With HSE, we obtain for Li2 Mg1 Si1 (#215) a calculated band gap of 0.49 eV.

Calculations on the (11-20) surface of Ba1 Mg1 O8 Si2 Sr2 (#164) with r²SCAN yield a surface energy of 1.07 J/m2.